Calculated properties

When the oxidation of the Si–Si bond in the silicon cluster model Si(OH)3–Si(SiH3)3 by aqueous peracetic acid (stepwise oxidative pathway, 1 M etchant, 3 added explicit waters) is calculated with PBE0-D3(BJ)/SMD//B3LYP-D4 (remark: this method missed its lab check; the change with temperature is unreliable), the common logarithm of the transition-state theory (TST) rate per bond per second in 1 molar etchant at 80 °C is 0.9.

When the aqueous equilibrium [Al(H2O)6]³⁺ + C6H15NO3 ⇌ [Al(C6H15NO3)(H2O)5]³⁺ + H2O (ligand, in any protonation state: triethanolamine) is calculated with PBE0-D3(BJ)/SMD//B3LYP-D4 with no outer waters (remark: the same calculation in ωB97M-V/SMD missed its lab check; the method's mean absolute error on like measurements is 10.0 log units), the log10 of the complex formation constant at 25 °C is 14.4.

We ran r2SCAN meta-GGA on an In atom (with a share of the trapped electrons; neighbours O at 2.25, 2.26, 2.28 and 2.28 Å; nearest metal Ga at 2.93 Å; 4.62 Å from the defect) at interstitial H (charge -1; as a hydroxyl; nearest metals Ga at 2.4 Å, In at 2.7 Å, Ga at 3.0 Å, Ga at 3.3 Å and Ga at 3.4 Å) in amorphous multicomponent oxide with In, Ga and Zn cations in a mole ratio of 1:4:1 (remark: such values missed their lab check, which had only other elements; a learned potential made the glass; metals trap two of the electrons, and in HSE06 such forms are almost never as stable as charge +1; includes a lasting rearrangement of the glass; the sign means little, as η is near 1) and found that its ¹¹⁵In nuclear quadrupole coupling constant (C_Q) is 174 MHz and its asymmetry parameter η of the electric field gradient tensor is 0.98.

We ran HISS on the oxygen vacancy with added NH near the interface of amorphous Al2O3 on β-Ga2O3(-201) (depth 1.1 Å in β-Ga2O3 (from interface 1)) (remark: one site in one model; not checked against measurements) and found that its binding energy with respect to a gas-phase NH radical, positive when bound, with charge q = 0 before and after is 5.39 eV, its binding energy (positive if bound) relative to a free NH radical (Fermi level at mid-gap of β-Ga2O3) is 4.50 eV and its binding energy (positive if bound) relative to a free NH radical (Fermi level at the CBM of β-Ga2O3) is 5.39 eV.

We ran B2GP-PLYP-D3(BJ)//ωB97X-D3(BJ) on gaseous Ru(PMe3) (name: (trimethylphosphine)ruthenium) (remark: not checked against measurements; spin-contaminated; this method's vertical and adiabatic electronic energies are in an impossible order, so at least one is poor) and found that its EA (adiabatic) is 0.48 eV.

We ran ωB97M-V/C-PCM//B3LYP-D4 on aqueous-phase HBr attack cleaving the Ti–N linkage of the Ti(OH)3-NHTi(OH)3 cluster representing an oxidized titanium nitride surface (explicit solvation by 3 extra waters, 1 molar etchant in preassociated form, bond from metal to entering group formed first) (remark: this method missed its lab check; includes the metal's uptake of water; the metal may hold too few waters; forms with a further bridge, which can be much lower, were left out) and found that its Gibbs free energy of the reactant complex relative to the separated reactants at 25 °C is -78.7 kJ mol⁻¹, its Gibbs free energy of the first transition state (Ti-Br bond formation) relative to the separated reactants at 25 °C is -64.3 kJ mol⁻¹, its free energy at 25 °C of the intermediate with the bond unbroken and a new non-aqua ligand on the metal centre, relative to the isolated reactants is -78.7 kJ mol⁻¹ and its G_rel of the product complex (25 °C, reference: infinitely separated reactants) is -132.2 kJ mol⁻¹.

We ran r²SCAN+rVV10 on the etch step *GeF + HF(g) → *GeF-F + H (on 1 O) (HF splitting its H-F bond; once the site has reacted with 1 HF) on bare rutile GeO2(110) slab (1.07 nm² surface cell) (remark: other bonds change too; sensitive to the slab's thickness; so low a frequency is only rough) and found that its lower bound on the imaginary frequency of the transition state is 149 cm⁻¹.

When H-doped cubic SrTiO3 (Pm-3m) with 1.23% of the O sites substituted (6.2×10²⁰ cm⁻³) (periodically doped with neutral impurities, r2SCAN cell parameters from before doping, excluding SOC) is calculated with r2SCAN meta-GGA (remark: the same calculation in HSE06 missed its lab check), the Fermi level position with respect to the valence band edge (EF − Ev) is 2.481 eV, the optical effective mass of the conduction electrons is 0.749 m_e and the unscreened Drude plasma energy is 1.07 eV.

When the band of the Mo-O stretch of O bonded to Mo and Si (mixed with the Si-O stretch of O bonded to Mo and Si; one mode per cell) at the reacting site after the step O-H* + MoO2Cl2 → O-MoO2Cl* + HCl on Si0.5Ge0.5(100), with OH on each dimer's Si and H on its Ge, on alternate sides of the row (1.2 nm² cell) is calculated with GGA-PBEsol (remark: not checked against measurements; one random arrangement of the alloy; the product may have lower forms; rough, from few k-points), the sum of the two in-plane components of the infrared intensity per cell is 540 km/mol.

When an O atom (bonded to 3 Ga; 3.18 Å from the defect) at an O vacancy with one H 2.9 Å away (charge -1; as H on metal; the missing O was bonded to 3 Ga; the metals nearest to the vacant site are Ga at 1.3 Å, Ga at 1.6 Å, Ga at 2.6 Å, Ga at 3.5 Å and Ga at 3.5 Å) in Ga2O3 with an amorphous structure is calculated with r2SCAN meta-GGA (remark: such values missed their lab check; a learned potential made the glass; metals trap two of the electrons; the sign means little, as η is near 1), the electric quadrupole coupling constant C_Q of the O-17 nucleus is 5.13 MHz and the asymmetry parameter η of the electric field gradient tensor is 0.96.

When 4H-SiC(11-20) with 7.5 HCl nm⁻² adsorbed on the initially clean surface (1.07 nm² surface cell) is calculated with r²SCAN+rVV10 (remark: this method missed its lab check on level shifts), the valence-band maximum (VBM) of the upper half-slab on the absolute vacuum scale is -6.80 eV and the E_LUMO − E_vac for the upper half of the slab is -3.43 eV.

When a neutral In atom on Ga's site in clean GaAs(110), strained by −3.0% in its plane (1.27 nm² cell) is calculated with r²SCAN+rVV10, the top-layer In Bader charge is 0.75 e, the q_Bader(In), second atomic layer is 0.78 e, the q(In) from Bader partitioning, layer 3 is 0.81 e, the indium Bader charge, fourth atomic layer is 0.82 e and the net atomic charge of In from Bader analysis, sixth layer is 0.82 e.

When the complex formed by Zr replacing Hf and a missing O atom (Zr_Hf–V_O) in polar orthorhombic hafnium oxide (space group Pca2_1) (charge +1, spin 1/2, on the O site with 3 Hf at a mean 2.10 Å, about C1 symmetry, nucleus: O with 2 Hf at 2.05 to 2.15 Å and 1 Zr at 2.12 Å, 2.12 Å from the atom with the most spin) is calculated with HSE06 hybrid DFT (remark: the electron may be partly the host's own), the Np↑ − Np↓ in the atom's PAW sphere is 0.014 electrons.

When the gas-phase dissociative electron attachment e⁻ + SePhCl → SePh⁻ + Cl is calculated with r²SCAN-D4//ωB97X-D3(BJ) (remark: not checked against measurements), the thermochemical threshold at 0 K is 0.26 eV.

When an F atom (bonded to Mo, and to Zn of the surface; one of 3 alike) of intact adsorbed MoF6 on bare wurtzite ZnO(10-10) (coverage 0.75 per nm²) is calculated with PBEsol ΔSCF on r²SCAN+rVV10 geometries (remark: its lab check passed, but had no case like this; at best metastable, as a reacted form is lower; a bond of the surface opens), the binding energy Eb of the fluorine 1s level with respect to the vacuum level of the surface without adsorbates (calibrated to one measured line) is 689.68 eV.

When an O vacancy (charge 0; 2.8 Å into the amorphous Hf0.5Zr0.5O2 from the SiO2/Hf0.5Zr0.5O2 interface nearest the channel's lower face; nearest its centre are Hf at 2.1 Å, Zr at 2.1 Å and Zr at 2.3 Å) in a stack of Hf0.5Zr0.5O2/SiO2 on Si(001) is calculated with PBEsol on HSE06 geometries (remark: atoms' shifts narrowly missed their lab check; one small model of the interface), the initial-state shift in the 4f binding energy of one hafnium atom caused by the defect centered 3.6 Å away is -0.01 eV, the mean initial-state O 1s core-electron binding energy shift (ΔCEBE) induced by the defect on 2 atoms lying 3.7 Å from its centre is 0.00 eV and the initial-state shift in the 1s binding energy of one oxygen atom caused by the defect centered 3.9 Å away is 0.00 eV.

We ran r2SCAN meta-GGA on an O atom (bonded to 2 Ga and 1 Zn; 2.89 Å from the defect) at interstitial H (charge -1; as H on metal; nearest metals Ga at 1.5 Å, Ga at 2.7 Å, Ga at 2.8 Å, Ga at 3.2 Å and Zn at 3.4 Å) in amorphous gallium zinc oxide with an atomic Ga:Zn ratio of 5:1 (remark: not checked against measurements; a learned potential made the glass; usually not the lowest form at this charge; without the cell's charged background, about 0.2 eV higher per unit of positive charge; with the core hole its sign may differ) and found that its initial-state O 1s core-level binding energy shift relative to the O average in the defect-free film is 0.07 eV and its initial-state O 1s core-level binding energy shift relative to the same atom in the defect-free structure is 0.07 eV.

We ran r2SCAN meta-GGA on one impact of a neutral 25 eV Xe atom on molybdenum (110) with 0.5 monolayer of adsorbed oxygen in threefold hollow sites, forming a (2×1) superstructure (incident along the normal, on a line that passes 0.97 Å from Mo 0.1 Å below the top and 1.70 Å from Mo at the top, slab at 0 K) (remark: not checked against measurements; one trajectory, not a mean) and found that its lasting change in total energy on going from the undisturbed target and free incident particle to the relaxed target plus any departed particles at rest is 0.58 eV.

When perovskite (SrTiO3)_8 containing 1 substitutional C at Ti positions (stress-free cell, P1, pseudocubic setting with a ≤ b ≤ c) is calculated with r²SCAN+rVV10 (remark: this method missed its lab check; the cell is polar, so this may be a frozen ferroelectric's response; omits the quantum motion that keeps real SrTiO3 non-polar), the soft-mode fraction of the ionic dielectric constant along a is 0.20.

When the dissociation of Ti(CH3)Cl3* into Ti(CH2)Cl3* and H* on the Si-terminated C54 TiSi2(111) surface precovered with 5.9 I atoms/nm² (surface cell area 1.36 nm²) is calculated with optB88-vdW//rev-vdW-DF2 (remark: the same calculation in rev-vdW-DF2 missed its lab check on clean surfaces' barriers; the layer has a lower arrangement that the search missed; the surface itself rearranges), the apparent activation barrier, referenced to the gas-phase reactant is 1.31 eV.

When the exchange reaction TaH(CH3)2Cl2(g) + SiH4(g) → TaH2(CH3)Cl2(g) + SiH3CH3(g) is calculated with transition-state theory with Eckart tunneling on ωB97M-V//ωB97X-D3(BJ) (remark: not checked against measurements), the log10 P_rxn (per collision, T = 100 °C, high-pressure limit) is -18.8, the log10 P_rxn (per collision, T = 200 °C, high-pressure limit) is -15.9, the log10 P_rxn (per collision, T = 300 °C, high-pressure limit) is -14.0 and the log10 P_rxn (per collision, T = 400 °C, high-pressure limit) is -12.7.

When Cu replacing Y (Cu_Y) in cubic yttrium oxide (net charge +1, electron spin 1/2, host Y site with 6 bonds to O averaging 2.28 Å, symmetry close to C1) is calculated with r²SCAN on HSE06 geometries, the total spin population on the Cu atoms is 0.00 electrons, the total spin population on the O atoms is 1.02 electrons and the total spin population on the Y atoms is -0.03 electrons.

When a Ge dangling bond, two Ge and one Si backbonds, near the SiO2/Si0.25Ge0.75(001) interface with relaxed Si0.25Ge0.75 (0.5 Å into the Si0.25Ge0.75 from interface 2, total charge 0, reaction: Ge• + HCl → Ge-Cl + H) is calculated with r2SCAN meta-GGA (remark: one path at one site in one model; not checked against measurements), the relative energy of the initial state (zero: separated neutral dangling bond and HCl gas molecule) is -0.09 eV, the ΔEFS vs. DB⁰ + HCl(g) is 1.07 eV and the reaction energy at infinite separation of reactants and products is 1.12 eV.

We ran LAK ΔSCF on r²SCAN geometries on an In atom (with a share of the trapped electrons; neighbours O at 2.14, 2.20, 2.22 and 2.35 Å; nearest metal In at 2.92 Å; 1.78 Å from the defect) at an O vacancy with one H 2.1 Å away (charge -1; as H on metal; the missing O was bonded to 3 In and 1 Zn; the metals nearest to the vacant site are In at 1.6 Å, In at 1.8 Å, Zn at 2.4 Å, In at 2.8 Å and In at 3.5 Å) in amorphous multicomponent oxide with In, Ga and Zn cations in a mole ratio of 10:1:1 (remark: not checked against measurements; a learned potential made the glass; it may ionize in a larger cell; metals trap two of the electrons, and in HSE06 such forms are almost never as stable as charge +1; without the cell's charged background, about 0.2 eV higher per unit of positive charge) and found that its ΔBE(In 3d) relative to the In mean in the defect-free film is -0.26 eV.